Simulation summary

We ran HSE06 on MgGa2O4 (magnesium gallium oxide) (Imma, No. 74) and found that its smallest HSE06 direct gap between the first and second conduction bands near the band edge (up to 5 eV) is 3.06 eV. When Bi2O3 (Fd-3m) is calculated with HSE06, the smallest HSE06 direct gap between the first and second conduction bands near the band edge (up to 5 eV) is 0.00 eV. When PtGeS (Pca2_1, No. 29) (carriers: electrons) is calculated with HSE06, the smallest HSE06 direct gap between the first and second conduction bands near the band edge (up to 5 eV) is 0.23 eV and the limited electron density-of-states effective mass (HSE06) is 0.45 m0. We ran HSE06 on ordered GeSe0.5S0.5 (P2_1/m, No. 11) (carriers: electrons) and found that its smallest HSE06 direct gap between the first and second conduction bands near the band edge (up to 5 eV) is 0.00 eV and its limited electron density-of-states effective mass (HSE06) is 0.79 m0. We ran HSE06 on SiP (P-3c1) (carriers: electrons) and found that its smallest HSE06 direct gap between the first and second conduction bands near the band edge (up to 5 eV) is 0.00 eV and its limited electron density-of-states effective mass (HSE06) is 1.27 m0. When Sr4As2O (I4/mmm, No. 139) is calculated with HSE06, the smallest HSE06 direct gap between the first and second conduction bands near the band edge (up to 5 eV) is 0.62 eV and the HSE06 max(m*_DOS,e, m*_DOS,h) is 1.31 m0. We ran HSE06 on Al2Si5C5N2 (R3m) and found that its smallest HSE06 direct gap between the first and second conduction bands near the band edge (up to 5 eV) is 0.86 eV. We ran HSE06 on Ca3PbS4 (I4/mmm, No. 139) (carriers: both) and found that its smallest HSE06 direct gap between the first and second conduction bands near the band edge (up to 5 eV) is 1.27 eV, its HSE06 hole effective mass along the lightest direction is 0.12 m0, its HSE06 hole DOS mass is 0.78 m0, its assured hole DOS mass mdh calculated with the HSE06 hybrid functional is 0.78 m0, its valence-band Nv*K* at the HSE06 level is 8.8 and its assured HSE06 complexity factor for holes is 8.8. When InAsSe3 (Pnma, No. 62) (carriers: electrons) is calculated with HSE06, the smallest HSE06 direct gap between the first and second conduction bands near the band edge (up to 5 eV) is 0.00 eV and the limited electron density-of-states effective mass (HSE06) is 0.57 m0. We ran HSE06 on Li2CaSnS4 (I-42m) and found that its smallest HSE06 direct gap between the first and second conduction bands near the band edge (up to 5 eV) is 1.31 eV and its limited electron density-of-states effective mass (HSE06) is 0.50 m0. When PdPtSe2 (Pmmm, No. 47) (carriers: both) is calculated with HSE06, the smallest HSE06 direct gap between the first and second conduction bands near the band edge (up to 5 eV) is 1.96 eV, the HSE06 hole effective mass along the lightest direction is 0.31 m0, the largest principal hole effective mass (HSE06) is 0.81 m0, the assured hole DOS mass mdh calculated with the HSE06 hybrid functional is 0.54 m0, the valence-band Nv*K* at the HSE06 level is 1.1 and the assured HSE06 complexity factor for holes is 1.1. When AlGeO3 (P-31m) (carriers: both) is calculated with HSE06, the smallest HSE06 direct gap between the first and second conduction bands near the band edge (up to 5 eV) is 2.16 eV, the HSE06 hole effective mass along the lightest direction is 0.33 m0, the largest principal hole effective mass (HSE06) is 1.64 m0, the assured hole DOS mass mdh calculated with the HSE06 hybrid functional is 0.90 m0, the valence-band Nv*K* at the HSE06 level is 1.5 and the assured HSE06 complexity factor for holes is 1.5. When Ba3Mg4Cd2As6 (I4/mmm) (carriers: both) is calculated with HSE06, the smallest HSE06 direct gap between the first and second conduction bands near the band edge (up to 5 eV) is 0.10 eV, the HSE06 hole effective mass along the lightest direction is 0.25 m0, the largest principal hole effective mass (HSE06) is 1.42 m0, the assured hole DOS mass mdh calculated with the HSE06 hybrid functional is 2.03 m0, the valence-band Nv*K* at the HSE06 level is 7.0 and the assured HSE06 complexity factor for holes is 7.0. We ran HSE06 on ZnGaPS (P3m1, No. 156) and found that its smallest HSE06 direct gap between the first and second conduction bands near the band edge (up to 5 eV) is 0.31 eV. When Th3P4 (I-43d) is calculated with HSE06, the smallest HSE06 direct gap between the first and second conduction bands near the band edge (up to 5 eV) is 0.00 eV and the limited electron density-of-states effective mass (HSE06) is 0.48 m0. When AlSiS (R-3m, No. 166) is calculated with HSE06, the smallest HSE06 direct gap between the first and second conduction bands near the band edge (up to 5 eV) is 0.32 eV and the limited electron density-of-states effective mass (HSE06) is 1.69 m0. We ran HSE06 on HgPt2Se2S2 (P2/m, No. 10) (carriers: electrons) and found that its smallest HSE06 direct gap between the first and second conduction bands near the band edge (up to 5 eV) is 0.46 eV and its limited electron density-of-states effective mass (HSE06) is 0.75 m0. We ran HSE06 on ordered InI0.5Cl0.5 (I-4m2, No. 119) (carriers: electrons) and found that its smallest HSE06 direct gap between the first and second conduction bands near the band edge (up to 5 eV) is 0.95 eV. We ran HSE06 on CuSi2P3 (P3_1, No. 144) (carriers: electrons) and found that its smallest HSE06 direct gap between the first and second conduction bands near the band edge (up to 5 eV) is 0.01 eV and its limited electron density-of-states effective mass (HSE06) is 1.56 m0. When Y2ZnAlSiAsO2 (R3m) is calculated with HSE06, the smallest HSE06 direct gap between the first and second conduction bands near the band edge (up to 5 eV) is 0.67 eV and the limited electron density-of-states effective mass (HSE06) is 1.05 m0. We ran HSE06 on ordered MgSe0.75S0.25 (P6_3/mmc, No. 194) and found that its smallest HSE06 direct gap between the first and second conduction bands near the band edge (up to 5 eV) is 0.02 eV and its limited electron density-of-states effective mass (HSE06) is 0.42 m0. When KLi2YP2 (P-3m1) is calculated with HSE06, the smallest HSE06 direct gap between the first and second conduction bands near the band edge (up to 5 eV) is 1.27 eV and the limited electron density-of-states effective mass (HSE06) is 3.62 m0. When YIn11N12 (Cmc2_1, No. 36) is calculated with HSE06, the smallest HSE06 direct gap between the first and second conduction bands near the band edge (up to 5 eV) is 2.62 eV. When ordered In0.5Ga0.5S (P6_3mc, No. 186) is calculated with HSE06, the smallest HSE06 direct gap between the first and second conduction bands near the band edge (up to 5 eV) is 0.51 eV and the limited electron density-of-states effective mass (HSE06) is 0.20 m0.